Calculated properties

Task: estimate the ωB97X-D3(BJ) result for the transition state of the gas-phase protolysis V(N(CH3)2)4 + HCOOH → V(N(CH3)2)3(HCOO) + HN(CH3)2 (doublet path).
Answer: V-N distance (breaking bond) 1.95 Å, Mayer bond order of the breaking V–N bond 0.71, H-O distance (breaking bond) 1.09 Å, Mayer bond order of the breaking H–O bond 0.75, V···O separation in the nascent bond 2.94 Å and BO_Mayer(V–O) of the forming bond 0.14

Task: estimate the ωB97X-D3(BJ) result for gaseous V(NtBu)I3 (name: (tert-butylimido)triiodovanadium).
Answer: V–N interatomic distance 1.567 Å, distance from the vanadium centre to a ligand iodine atom 2.484 Å, θ(I–V–I) 114 degrees and I–V–N angle 105 degrees